DFT results

crystal & space group & theory & net moment [μB per atom] \\
\hline
orthorhombic LiCu3SiS4 & Pnma & r2SCAN+rVV10 & 0.00 \\
tetragonal silver bismuth tungstate & I-4 & r2SCAN meta-GGA & 0.00 \\
Cd2B2O5 & P-1 & r2SCAN meta-GGA & 0.00 \\
SrLuPd2 & Fm-3m & r2SCAN meta-GGA & 0.00 \\
tetragonal scandium oxyiodide & P4/nmm & r2SCAN+rVV10 & 0.00 \\
rhombohedral PbCd2TiO6 & R3 & r2SCAN+rVV10 & 0.00 \\
Ra3Sc2O6 & Pc & r2SCAN meta-GGA & 0.00 \\
tetragonal YCu4Al8 & I4/mmm & r2SCAN meta-GGA & 0.00 \\
K4ZnP2 & R-3m & r2SCAN meta-GGA & 0.00 \\
monoclinic Hf2Br6Cl & C2/m & vdW-DF-cx & 0.00 \\
Ca2BeAs2 & Ibam & r2SCAN+rVV10 & 0.00 \\
β-SnF2 & P212121 & r2SCAN meta-GGA & 0.00 \\